First-principles data

Compound & Space group & System & Method & Remark & Result \\
\hline
amorphous Zn$_{2}$SiO$_{4}$ network & - & reaction Zn-O + H2O → Zn-OH + H-O of one molecule with one Zn-O bond, single 1.93 Å bond chosen for low E$_{TS}$, 4 O around the attacked Zn, 1 Si and 2 Zn around the leaving O, whose other bonds make 107° and 117° with this one & r2SCAN+rVV10 & a learned potential made the glass; other bonds change too; the attacked bond doesn't fully break & zero-point correction to the reaction energy (from the free gas and the empty glass) 0.13 eV \\
[Ga(C$_{2}$H$_{8}$N$_{2}$)(H$_{2}$O)$_{4}$]³⁺ dissolved in water & - & octahedral, singlet, ligand bound by 2 amine N; ligand, in any protonation state: ethylenediamine & ωB97M-V/SMD//B3LYP-D4 with no outer waters & - & HOMO energy -11.915 eV; LUMO energy (may be a diffuse state) 0.170 eV; continuum solvation energy -1881.8 kJ/mol; dipole moment (about the center of mass) 7.90 D \\
ZrO2 & Pca21 & Ir on Zr's site & DD-RSH-CAM & spin-orbit coupling matters here, and is left out; less sure for a partly filled d or f shell; a charge may not be stable; the carriers may be the host's own & transition level above valence band (+3/+2) 0.20 eV; transition level below conduction band (+3/+2) 6.27 eV \\
otherwise clean Si(001)-(2×1) surface & - & reaction AsH* → As* + H* (decomposition of an adsorbed fragment; the group's H moves to a surface Si atom that is two bonds from its site) bridging the two atoms of one dimer (Si and Si), 2.36 nm² supercell & RPBE//r2SCAN+rVV10 & r2SCAN+rVV10 missed its lab check on barriers; a spin crossing wasn't calculated; its electronic state is in doubt; the path was followed in a higher electronic state & reverse barrier 0.84 eV \\
gas-phase dissociative electron attachment e⁻ + Si(nPr)Cl2 → Si(nPr)Cl⁻ + Cl & - & - & CCSD(T)//ωB97X-D3(BJ) & not checked against measurements & thermochemical threshold energy at 0 K 2.41 eV \\
low-density amorphous InGaZnO$_{4}$ (5.53 g/cm³) & - & O atom (bonded to 1 In, 1 Ga and 1 Zn; 3.74 Å from the defect) at interstitial H (charge +1; as a hydroxyl; nearest metals Zn at 2.4 Å, Ga at 2.5 Å, Ga at 2.5 Å, In at 2.6 Å and In at 3.0 Å) & DFT (r2SCAN) & not checked against measurements; a learned potential made the glass; without the cell's charged background, about 0.2 eV higher per unit of positive charge; with the core hole its sign may differ & initial-state O 1s binding-energy shift (relative to its element's mean in the defect-free film) 0.26 eV; initial-state O 1s binding-energy shift (relative to the same atom without the defect) 0.01 eV \\
second activated complex formed when an aqueous OH⁻ ion cleaves the silicon–nitrogen bond of the SiCN model compound Si(NH$_{2}$)$_{3}$-N(CH$_{3}$)$_{2}$ & - & 3 further explicit waters, etchant at 1 mol/L, associative path; at this point: H transfer & B3LYP-D4/C-PCM & - & Si-N distance (bond to the leaving group) 1.967 Å; magnitude of the imaginary frequency 992 cm-1 \\
gas-phase dissociation BMe2(OSiH3) → BMe(OSiH3) + CH3 & - & - & CCSD(T)//ωB97X-D3(BJ) & not checked against measurements & bond dissociation energy at 0 K 4.33 eV \\
amorphous ternary oxide containing gallium and zinc in a mole ratio of 1 to 5 & - & O atom (bonded to 1 Ga and 2 Zn; 3.03 Å from the defect) at an O vacancy (charge 0; the missing O was bonded to 4 Zn; nearest metals Zn at 1.6 Å, Zn at 1.7 Å, Zn at 1.7 Å, Zn at 1.9 Å and Zn at 3.7 Å) & HSE06 on r2SCAN geometries & such values missed their lab check; a learned potential made the glass & quadrupole coupling C_Q of ¹⁷O 3.59 MHz \\
[Hf(C$_{5}$H$_{7}$O$_{2}$)(OH)$_{3}$(H$_{2}$O)](aq) & - & distorted octahedral, singlet, ligand bound by 2 carbonyl O; ligand, in any protonation state: acetylacetonate & B3LYP-D4/C-PCM with no outer waters & - & highest harmonic wavenumber 3849 cm-1 \\
Hf atom inserted into amorphous WN & - & initially placed in the largest voids and relaxed, averaged over sites & PBEsol on r2SCAN geometries & the same calculation in r2SCAN missed its lab check; a learned potential made the glass; other atoms move most in some hops; the glass settled further at some sites; some hops don't start from their lowest state; single hops understate the barrier to diffusion & barrier of the easiest single hop 1.54 eV; solution energy at the easiest hop's saddle (against bulk Hf) -0.95 eV \\
electron-impact cracking of CFBrI$_{2}$ gas to CFBrI⁺ + I + 2e⁻ & - & - & B2GP-PLYP-D3(BJ)//ωB97X-D3(BJ) & this method's mean absolute error is over its lab check's limit & thermochemical threshold energy at 0 K 9.61 eV \\
cubic Sc$_{2}$O$_{3}$ & Ia$\bar{3}$ & N$_{O}$, most stable geometry for each charge state & DFT (r2SCAN) & not checked against measurements & transition level above valence band (0/-1) 1.46 eV; pressure coefficient of the transition level's height above the valence band (0/-1) 5 meV/GPa; pressure coefficient of the transition level's depth below the conduction band (0/-1) 3 meV/GPa \\
gaseous Hf(OiPr)4 & - & name: tetraisopropoxohafnium & ωB97M-V//ωB97X-D3(BJ) & the ion is at best metastable & Hf 5d share of the extra electron's orbital in the relaxed anion 52 %; Hf 6s share of the extra electron's orbital in the relaxed anion 35 %; share of the extra electron's orbital in the relaxed anion that lies outside the free atoms' occupied shells 7 %; root-mean-square radius of the extra electron's orbital in the relaxed anion 1.9 Å \\
reaction CH3* → CH2* + H* on Al-terminated RuAl(100) precovered with 7.4 CH3 per nm² & - & supercell area of 1.07 nm² & r2SCAN+rVV10//rev-vdW-DF2 & not checked against measurements; the layer rearranges into a higher form than its reference, and a lower one may exist & reaction energy (each species adsorbed separately) 0.24 eV \\
Cu on W's site in free-standing monolayer 2H-WS2 & - & - & rev-vdW-DF2 & such values missed their lab check & transition level above valence band (-1/-2) 2.15 eV; transition level below conduction band (-1/-2) -0.28 eV; transition level relative to the vacuum level (-1/-2) -3.78 eV \\
protolytic elimination of HCl from RhCl3 + CH3OH to form Rh(CH3O)Cl2 in the gas phase & - & - & collision-limit rate theory on ωB97M-V//ωB97X-D3(BJ) & this method missed its lab check on rates; no saddle was found, and the real rate may be far lower; a ground state's spin is unsure & log10 of an upper bound on the rate constant in cm³ molecule⁻¹ s⁻¹ (100 °C, high-pressure limit) -12.6; log10 of an upper bound on the rate constant in cm³ molecule⁻¹ s⁻¹ (200 °C, high-pressure limit) -12.0; log10 of an upper bound on the rate constant in cm³ molecule⁻¹ s⁻¹ (300 °C, high-pressure limit) -11.6; log10 of an upper bound on the rate constant in cm³ molecule⁻¹ s⁻¹ (400 °C, high-pressure limit) -11.4 \\
Sc3NiC4 & Immm & r2SCAN structure, axes a < b < c & DFT (r2SCAN) & - & mean Fermi velocity 3.97 ×10⁵ m/s \\
S replacing Sc at the Σ3 (112) symmetric tilt boundary about [1$\bar{1}$0] in Cu3Au-type Al$_{3}$Sc & - & area per solute atom of 1.64 nm² & RPBE & not checked against measurements & segregation energy from a substitutional site in bulk Al3Sc (negative if bound) (most stable site) -1.68 eV \\
amorphous ternary oxide containing indium and zinc in a mole ratio of 5 to 1 & - & O atom (bonded to 3 In at 2.05 to 2.17 Å), pristine structure from quench run 2 & DFT (r2SCAN) & such values missed their lab check; a learned potential made the glass & quadrupole coupling C_Q of ¹⁷O 5.25 MHz; field-gradient asymmetry η 0.67 \\
C$_{2}$H$_{2}$ on β-Mo$_{2}$N(001) with both Mo and N atoms in the terminating layer & - & - & rev-vdW-DF2 & this method missed its lab check on binding energies & harmonic free energy of adsorption at 10 Pa (200 °C) -1.59 eV; harmonic free energy of adsorption at 10 Pa (300 °C) -1.34 eV; harmonic free energy of adsorption at 10 Pa (400 °C) -1.09 eV \\
bare NiAl(110) surface & - & reaction H2 → H* + H*, surface cell area 0.92 nm² & RPBE//r2SCAN+rVV10 & r2SCAN+rVV10 missed its lab check on barriers & activation barrier (from the adsorbed state) 0.13 eV; transition-state energy (relative to the separated reactants) 0.43 eV \\
a-SiO$_{2}$ (4.1 Si-CH$_{3}$/nm²) & - & Hf atom (bonded to 4 O, and to O of the surface) of intact adsorbed Hf(OMe)4, surface concentration Γ = 0.69 nm⁻² & r2SCAN on r2SCAN+rVV10 geometries & one small patch, and a learned potential made the glass & Bader charge of Hf (ground state) 2.57 e; Bader charge of Hf (with the core hole, counting its charge) 2.71 e; adsorbate's gain of Bader electrons with the core hole (which overstates the charge transfer) 0.17 \\
baddeleyite-type HfO$_{2}$ & - & C$_{O}$-Ba$_{Hf}$ pair, charge +2, at a 3-fold site of O, C1 symmetry, local vibrational mode: the 2nd highest of 3, mainly a stretch of O-C & PBEsol at r2SCAN's lattice & its lab check passed, but had no case like this; the structure may be metastable in r2SCAN & harmonic wavenumber 1167 cm-1 \\